Calculated properties

Ba2Ir3Pt (R-3m) by r2SCAN meta-GGA => electronic DOS in a window of about ±0.4 eV centered on the Fermi energy 0.764 states/eV per atom, G_H 44.64 GPa, isotropic Young's modulus in the Voigt–Reuss–Hill (VRH) scheme 120.8 GPa, elastic constant C11 194.9 GPa, elastic constant C12 133.1 GPa, elastic constant C13 93.88 GPa
orthorhombic ordered In2Te0.25Se0.25S0.5 (Pmm2), 2 + 2 superlattice by HSE12s (remark: doubtful) => electronic DOS in a window of about ±0.4 eV centered on the Fermi energy 0.224 states/eV per atom
orthorhombic In3Ga3As2Sb4 (C222), 2 + 2 superlattice by r2SCAN meta-GGA => electronic DOS in a window of about ±0.4 eV centered on the Fermi energy 0.387 states/eV per atom
monoclinic Cu6TiIn (P21/m), 2 + 2 superlattice by r²SCAN+SOC => electronic DOS in a window of about ±0.4 eV centered on the Fermi energy 0.383 states/eV per atom
cubic Nb3S (Pm-3n) by AM05 => electronic DOS in a window of about ±0.4 eV centered on the Fermi energy 0.545 states/eV per atom
rhombohedral ordered Cd0.5Hg0.5S (R-3m) by DFT-LDA => electronic DOS in a window of about ±0.4 eV centered on the Fermi energy 0.372 states/eV per atom
Ti6AlSn (P-6m2), 1 + 1 superlattice by r2SCAN meta-GGA => electronic DOS in a window of about ±0.4 eV centered on the Fermi energy 0.980 states/eV per atom
tetragonal Ce2CuAgO2S2 (P-4m2), 1 + 1 superlattice by r2SCAN meta-GGA => electronic DOS in a window of about ±0.4 eV centered on the Fermi energy 0.708 states/eV per atom, spin polarization near the Fermi level 94.92 %, maximum site-projected spin moment 0.907 Bohr magnetons
tetragonal Sc2NiPd (P4/mmm), 1 + 1 superlattice by GGA-PBEsol => electronic DOS in a window of about ±0.4 eV centered on the Fermi energy 0.711 states/eV per atom, G_H 46.31 GPa, isotropic Young's modulus in the Voigt–Reuss–Hill (VRH) scheme 123.2 GPa, Hill-averaged Poisson ratio 0.330, longitudinal acoustic velocity (polycrystalline average) 5.311 km/s, transverse wave speed c_T in a polycrystalline solid 2.675 km/s
orthorhombic CoAlGe (Pnma) by GGA-PBEsol => electronic DOS in a window of about ±0.4 eV centered on the Fermi energy 0.534 states/eV per atom
La2Co2Si3Ge3 (Pmm2), 1 + 1 superlattice by GGA-PBEsol => electronic DOS in a window of about ±0.4 eV centered on the Fermi energy 0.370 states/eV per atom
ZrVCN (Pmma) by HSE03+SOC => electronic DOS in a window of about ±0.4 eV centered on the Fermi energy 0.371 states/eV per atom